Simulation summary

[r²SCAN] RhSbS (Pca21): Rh root mean square displacement (1D RMSD) at 298 K = 0.058 Å, Sb root mean square displacement (1D RMSD) at 298 K = 0.061 Å, S root mean square displacement (1D RMSD) at 298 K = 0.066 Å
[r²SCAN] Eu2Cu6P5 (I4/mmm): 298 K rms displacement ⟨u_c²⟩^(1/2) of europium atoms = 0.085 Å, rms displacement of Eu perpendicular to c at 298 K = 0.075 Å, 298 K rms displacement ⟨u_c²⟩^(1/2) of copper atoms = 0.095 Å, rms displacement of Cu perpendicular to c at 298 K = 0.118 Å, 298 K rms displacement ⟨u_c²⟩^(1/2) of phosphorus atoms = 0.082 Å, rms displacement of P perpendicular to c at 298 K = 0.086 Å
[r²SCAN] Pt2Sn3 (P63/mmc): platinum phonon band centre = 96 cm⁻¹, tin phonon band centre = 126 cm⁻¹
[HSE06] anti-Ruddlesden-Popper Ba4Sb2O (I4/mmm): high-frequency relative permittivity = 7.68, refraction index = 2.77, optical anisotropy Δn = 0.109, sub-bandgap reflectance = 0.221, electronic part of the polarisability (αel) = 41.4 Å³ per formula unit
[HSE06 + SOC] orthorhombic silicon diphosphide (Pbam), n-type carriers: S (600 K, doping 1e+18 cm⁻³) = -657 uV/K, S (600 K, doping 1e+19 cm⁻³) = -460 uV/K, S (600 K, doping 1e+20 cm⁻³) = -269 uV/K, S (600 K, doping 1e+21 cm⁻³) = -106 uV/K
[r²SCAN] BaPdSi3 (I4mm): 298 K rms displacement ⟨u_c²⟩^(1/2) of barium atoms = 0.082 Å, rms displacement of Ba perpendicular to c at 298 K = 0.080 Å, 298 K rms displacement ⟨u_c²⟩^(1/2) of palladium atoms = 0.084 Å, rms displacement of Pd perpendicular to c at 298 K = 0.077 Å, 298 K rms displacement ⟨u_c²⟩^(1/2) of silicon atoms = 0.088 Å, rms displacement of Si perpendicular to c at 298 K = 0.097 Å
[r²SCAN] ZrSnO4 (Cmmm), calculated at 300 K: phonon frequency below which 50% of the heat is carried for a grain size of 100 nm = 129 cm⁻¹, phonon frequency below which 90% of the heat is carried for a grain size of 100 nm = 281 cm⁻¹
[r²SCAN] wurtzite aluminium arsenide: static dielectric constant ε0 = 10.2; vs observed: AlAs (zincblende, F-43m): static permittivity = 10.06
[HSE06] Sr6Co(CN2)2N3 (P21212): high-frequency relative permittivity = 4.50, refraction index = 2.12, optical anisotropy Δn = 0.189, sub-bandgap reflectance = 0.129, electronic part of the polarisability (αel) = 35.7 Å³ per formula unit
[r²SCAN] 21H-SiC (P3m1): frequency of the most intense IR-active phonon = 800 cm⁻¹, IR intensity of the most intense mode = 1217 km/mol, total IR intensity = 2583 km/mol, wavenumber of the highest-lying longitudinal polar phonon = 978 cm⁻¹; vs observed: SiC (cubic, F-43m): zone-centre LO phonon = 972 cm⁻¹
[r²SCAN and HSE06] Cr2VS4 (C2/m): frequency of the most intense IR-active phonon = 340 cm⁻¹, IR intensity of the most intense mode = 442 km/mol, total IR intensity = 1589 km/mol, wavenumber of the highest-lying longitudinal polar phonon = 402 cm⁻¹
[r²SCAN] Y6TeO12 (R-3), calculated at 300 K: phonon thermal conductivity in the a direction inside one 100 nm grain = 3.8 W/mK, κL along b in a single 100 nm grain = 3.8 W/mK, lattice thermal conductivity κL of an individual 100 nm crystallite along the c axis = 4.8 W/mK
[r²SCAN] Pt2In2O7 (Fd-3m), at 300 K: 50% thermal conductivity accumulation frequency = 55 cm⁻¹, 90% thermal conductivity accumulation frequency = 145 cm⁻¹
[r²SCAN] ZnGeAsP (I212121): wavenumber of the highest-lying longitudinal polar phonon = 370 cm⁻¹
[r²SCAN] C6H4MoN6O8Zn2 (I-42m): powder d_eff = 0.23 pm/V, maximum SHG coefficient d for parallel pump and harmonic polarizations = 0.32 pm/V, Miller coefficient = 0.084 pm/V
[PBEsol on HSE06 bands] zircon-type ScVO4 (I41/amd), holes: a-axis drift mobility (300 K) = 5.3 cm²/(V s), drift mobility along the c axis at 300 K = 2.3 cm²/(V s)